Computed values

## VWN2Se2 [P4/mmm]
PBE+D3(BJ) results
heat of formation: -0.39 eV atom⁻¹

## Ga4TeSe2S [P3m1], (0001) in-plane biaxial strain of -3%
PBE+D3(BJ) results
elastic strain energy: 16.54 meV atom⁻¹
average of the two in-plane principal stresses (tension taken as positive): -3.608 GPa

## MgAg2SiTe4 [Fmm2]
PBEsol+D3(BJ) results
computed energy band gap: 0.50 eV

## CrB-type CuZr, uniaxial [001] strain of +3%, laterally clamped
vdW-DF-cx results
DOS within ~0.2 eV of EF: 0.991 states/eV per atom
mean Fermi velocity ⟨vF⟩: 2.297 10⁵ m/s

## Zn3SSe2 [I-4m2]
DFT-PBE results
density: 4.768 g cm⁻³
average nearest-neighbor distance: 2.428 Å
a-axis length: 3.990 Å
lattice parameter c: 16.90 Å
mean distance d_avg of the 4 nearest atoms from the Zn site: 2.442 Å

## La4As3 [I-43d]
DFT-PBEsol results
mean atomic volume: 26.8 Å3/atom

## MgCr2O4 [Cmc21]
WC results
maximum local spin moment: 2.562 μB
experiment: MgCr2O4 (phase not stated): ordered moment 2.63 μB (for Cr, 4.2 K)

## Nb3VC2N2 [Cm], +2% uniaxial strain along [001], other dimensions held
DFT (r2SCAN) results
DOS within ~0.2 eV of EF: 0.541 states/eV per atom

## Sc3AlGaN5 [Imm2], +2.25% biaxial strain in (010), no Poisson relaxation
MACE-MPA-0 (machine-learned potential) results
elastic strain energy: 16.08 meV atom⁻¹
average of the two in-plane principal stresses (tension taken as positive): 10.15 GPa

## MnFe2 [P-3m1], (0001) in-plane biaxial strain of -4.5%
DFT-PBE results
remark: doubtful: the cell isn't fully relaxed
elastic strain energy: 97.03 meV atom⁻¹
average of the two in-plane principal stresses (tension taken as positive): -38.02 GPa

## ZnHgSSe [R3m]
Stillinger-Weber (force field) results
GH: 28.27 GPa
E_VRH: 74.82 GPa
elastic stiffness coefficient c11: 110.9 GPa
elastic stiffness coefficient c12: 51.19 GPa
elastic stiffness coefficient c13: 48.55 GPa
elastic stiffness coefficient c33: 117.2 GPa

## AuCuCoSn [P3m1]
DFT (LDA) results
heat of formation: 0.15 eV atom⁻¹